DFT results

Task: estimate the optB88-vdW//r2SCAN+rVV10 result for the reaction N-H* + HfCl4 → N-HfCl3* + HCl at a full inhibitor layer of phenol (bound by phenol → C6H5O* + H*; 1.7 per nm²) on amorphous Si3N4 with 4.3 NH2 and 4.3 NH per nm² (1.16 nm² cell) (remark: not checked against measurements; its edge-sharing tetrahedra may be unusually reactive; one patch of a glass that a learned potential made; the slab has a lower form).
Answer: ETS − E(separated reactants) -1.36 eV, barrier height measured from the adsorbed state 0.59 eV, inhibitor-induced shift in transition-state energy (inhibited minus uninhibited surface, each at its best site) -0.13 eV, adsorbed-product state energy with respect to the isolated reactants -2.02 eV and ΔEr for non-interacting reactants going to non-interacting products -0.92 eV

Q: What does transition-state theory on rev-vdW-DF2//r2SCAN+rVV10 give for the reaction [Cl]* + Hf(NMe2)4 → NMe2* + [Cl]Hf(NMe2)3 (Hf(NMe2)4 = tetrakis(dimethylamido)hafnium) at a full inhibitor layer of dichlorodimethylsilane (bound by SiMe2Cl2 → SiC2H6* + 2 Cl*; 2.0 per nm²) on W (110), bare (1.48 nm² slab cell, gas phase at 10 Pa) (remark: not checked against measurements; from a constrained structure, not a true saddle; with estimated vibrations)?
A: The common logarithm of the forward reaction rate coefficient (per second, from the adsorbed state) at 250 °C is 0.9.

Task: estimate the transition-state theory on optB88-vdW//r2SCAN+rVV10 result for the reaction [C5H4N]* + Ru(chd)(CO)3 → [C5H4N]Ru(chd)(CO)2* + CO (Ru(chd)(CO)3 = tricarbonyl(1,3-cyclohexadiene)ruthenium) at a full inhibitor layer of pyridine (bound by pyridine → C5H4N* + ½ H2; 4.7 per nm²) on Cu (111), bare (1.48 nm² slab cell, gas phase at 10 Pa) (remark: not checked against measurements; a surface atom is drawn up, over an unknown barrier; from a constrained structure, not a true saddle; with estimated vibrations).
Answer: Ea(from adsorbed state, 250 °C) in the Arrhenius rate law 2.99 eV, common logarithm of the forward reaction rate coefficient (per second, from the adsorbed state) at 250 °C -14.8 and lg of the reactive collision probability at the surface at 250 °C -28.4

Q: What does r2SCAN+rVV10 give for the reaction MoO2Cl2 → MoOCl2* + O* at a full inhibitor layer of aniline (bound by aniline → C6H6N* + ½ H2; 3.9 per nm²) on pristine cubic TaN(100), distorted (1.54 nm² periodic slab model) (remark: not checked against measurements; from a constrained structure, not a true saddle; its electronic state is in doubt; other bonds change too; the adsorbed precursor is ionized, so this holds only at about one per cell; the ideal slab's distortion is peculiar to this cell)?
A: The barrier height measured from the adsorbed state is 0.35 eV.